Calculated properties

Task: estimate the PBE0-D3(BJ)//ωB97X-D3(BJ) result for the gas-phase dissociative ionization e⁻ + nPrCHO → CH2CHO⁺ (rearranged) + C2H5 + 2 e⁻ (parent molecule: butanal).
Answer: thermochemical reaction threshold ΔE(0 K) 12.51 eV

Q: What does PBEsol at r²SCAN's lattice give for an O interstitial paired with a substitutional C impurity at the Si site (O_i–C_Si) in alpha-quartz O2Si (charge 0, C1 symmetry, local vibrational mode: the highest of 5, in a phonon gap) (remark: its lab check passed, but had no case like this)?
A: The harmonic vibrational frequency is 1020 cm⁻¹.